Computed values

Li₂UCl₆ (P3̄1m, No. 162) was studied in r2SCAN (remark: the magnetic order is undecided), where its net magnetization equals 0.22 μB per atom.

Ho₂Co₁₂Si₇ (P6̄, No. 174) was studied in r2SCAN (remark: 4f moments left out), where its net magnetization equals 0.00 μB per atom.

Within r2SCAN, BaY₂F₈ (C2/m, No. 12) is found to have a net magnetization of 0.00 μB per atom.

double perovskite NaLa₂IrO₆ was studied in r2SCAN, where its net magnetization equals 0.00 μB per atom.

thortveitite-type Ca2As2O7 (C2/m) was studied in r2SCAN, where its net magnetization equals 0.00 μB per atom.

Within r2SCAN, MgSnO₃ (Pbca, No. 61) is found to have a net magnetization of 0.00 μB per atom.

Within r²SCAN+rVV10, RbCd₄P₃ (P4/mmm, No. 123) is found to have a net magnetization of 0.00 μB per atom.

Within r²SCAN+U+rVV10, AlVTe₂O₈ (P2₁/c, No. 14) is found to have a net magnetization of 0.00 μB per atom.

Rb₄NaNb₅O₁₅ (Pm, No. 6) was studied in r²SCANh, where its net magnetization equals 0.00 μB per atom.

Within r²SCAN+rVV10, KNd₃Te₄ (R3̄m, No. 166) (remark: 4f moments left out) is found to have a net magnetization of 0.00 μB per atom.

CuIn2AsTe2 (I-4m2) was studied in r²SCAN+rVV10, where its net magnetization equals 0.00 μB per atom.

Ca₃Bi₂O (Cmcm, No. 63) was studied in r2SCAN, where its net magnetization equals 0.00 μB per atom.

K₂Hf₂S₅ (C2/c, No. 15) was studied in r²SCAN+rVV10, where its net magnetization equals 0.00 μB per atom.

Within r2SCAN, InWO₄ (Cmmm, No. 65) (remark: the magnetic order is undecided) is found to have a net magnetization of 0.17 μB per atom.

Within r²SCAN+U+rVV10, CuMn3Br8 (C2/m) is found to have a net magnetization of 0.00 μB per atom.

Zr₃Rh₅ (Cmcm, No. 63) was studied in r2SCAN, where its net magnetization equals 0.00 μB per atom.

Within r²SCAN+rVV10, stannite Cu2CdSnS4 (I-42m) is found to have a net magnetization of 0.00 μB per atom.

Within r²SCAN+rVV10, La4O4S3 (Amm2) is found to have a net magnetization of 0.00 μB per atom.

Within HSE06, Sr₂CuGaO₃S (P4/nmm, No. 129) is found to have a net magnetization of 0.00 μB per atom.

Sr₃Ga (P6₃/m, No. 176) was studied in r2SCAN, where its net magnetization equals 0.00 μB per atom.

Within r²SCAN+U, Ba₂CaCuV₂F₁₄ (C2/c, No. 15) (remark: the magnetic order is undecided) is found to have a net magnetization of 0.15 μB per atom.

CsSmSe4 (P4/nbm) was studied in r²SCAN+rVV10 (remark: 4f moments left out), where its net magnetization equals 0.00 μB per atom.

V₄InAlC₂ (P6̄m2, No. 187) was studied in r2SCAN, where its net magnetization equals 0.00 μB per atom.

Ac3GeSe2 (Immm) was studied in r2SCAN, where its net magnetization equals 0.00 μB per atom.

BaAlBO4 (R3) was studied in r2SCAN, where its net magnetization equals 0.00 μB per atom.

Within r2SCAN, IrBi2 (P21/c) is found to have a net magnetization of 0.00 μB per atom.

Within HSE06+D3, CuN3 (I41/amd) is found to have a net magnetization of 0.00 μB per atom.

Li₂W₂O₇ (P1̄, No. 2) was studied in r2SCAN, where its net magnetization equals 0.00 μB per atom.

HfNb2P (I-4) was studied in r2SCAN, where its net magnetization equals 0.00 μB per atom.

Within r2SCAN, BZT (Ba₃ZnTa₂O₉) is found to have a net magnetization of 0.00 μB per atom.

Within r2SCAN, CaAgSn (Pnma, No. 62) is found to have a net magnetization of 0.00 μB per atom.

PtGaSn (F4̄3m, No. 216) was studied in r2SCAN, where its net magnetization equals 0.00 μB per atom.